Crystal, Space group, System, Theory, Remark, Isotropic HFCC for lanthanum-139 [MHz], Axial component T of the ¹³⁹La A-tensor (A∥ = a_iso + 2T) [MHz]
hexagonal La₂O₃, P3̄m1, "zinc replacing lanthanum (ZnLa), charge +2, spin 3/2, about C3v symmetry, nucleus: La with 7 O at 2.32 to 2.78 Å, 5.33 Å from the atom with the most spin, mean of 3 alike", HSE06 hybrid DFT, "a lower, rearranged state exists; the ground state is unsure; the isotropic part lacks core polarization", 0.91, 0.45